| compound | symmetry | functional | result |
|---|---|---|---|
| Sr2ZnH6 | I4/mmm | PET-MAD-S 1.6 (machine-learned potential) | shear modulus (VRH average) 26.80 GPa; VRH Young's modulus 65.95 GPa; C11 85.68 GPa; C12 5.90 GPa; C13 32.07 GPa; C33 55.59 GPa |
| Fe4IrGa5 | P4/mmm | SevenNet-l3i5 (machine-learned potential) | B_0 122 GPa |